First-principles data

compound & symmetry & theory & density ρ [g/cm3] \\
\hline
Ca₂Ni₅O₁₂ (calcium nickel oxide) & P1̄, triclinic & DFT-PBEsol & 4.41 \\